1. (010) BeZn3S4 surface (space group Pmn21): r²SCAN+rVV10 VBM depth below vacuum 6.3 eV